Calculated properties

Calculations on adsorption structure of AlCl₃ on dehydrated a-SiO₂ bearing 1.4 free OH nm⁻² and strained, surface-exposed silicon atoms (coverage 0.69 per nm², intact) with r2SCAN+rVV10 (remark: this method missed its lab check; one small patch, and a learned potential made the glass; counts from the monomer, though the vapour can be largely dimers; the surface is metastable, as it has a lower form; at best metastable, as a reacted form is lower in r2SCAN+rVV10) yield an adsorption energy (negative if bound) of -1.60 eV.